[HSE06+BSE] wurtzite AlN (space group P63mc), -3.6% biaxial strain in the (10-10) plane, other dimensions held: refractive index at 589 nm with excitons = 2.190 [observed: unstrained AlN (wurtzite, P63mc): refractive index 2.2 (300 K)]
[G0W0+BSE] rhombohedral Mg₂SSe (space group R3̄m, rhombohedral), +0.5% biaxial strain in the (0001) plane: refractive index at 589 nm with excitons = 2.566